* lithium calcium rhenium nitride (Li3CaReN3) in R-3: r2SCAN field gradient Vzz (Li) -0.141 ×10²¹ V/m², field gradient's asymmetry (Li) 0.65, quadrupole coupling size (Li) 0.136 MHz, highest NQR line (Li) 0.073 MHz, field gradient Vzz (Ca) -2.08 ×10²¹ V/m², field gradient's asymmetry (Ca) 0.00
* C9H11ClN2O in P-1: r2SCAN+rVV10 field gradient Vzz (O) -13.4 ×10²¹ V/m², field gradient's asymmetry (O) 0.81, quadrupole coupling size (O) 8.32 MHz, highest NQR line (O) 2.27 MHz, field gradient Vzz (Cl) 0.84 ×10²¹ V/m², field gradient's asymmetry (Cl) 0.98
* rhodium iridium telluride (RhIr2Te6) in C2/m: r2SCAN field gradient Vzz (Rh) 2.13 ×10²¹ V/m², field gradient's asymmetry (Rh) 0.73
* cesium rubidium nickel chloride (CsRbNiCl4) in P21/m: r2SCAN+U+rVV10 field gradient Vzz (Cs) 3.34 ×10²¹ V/m², field gradient's asymmetry (Cs) 0.01, quadrupole coupling size (Cs) 0.277 MHz, highest NQR line (Cs) 0.059 MHz, field gradient Vzz (Rb) -2.72 ×10²¹ V/m², field gradient's asymmetry (Rb) 0.96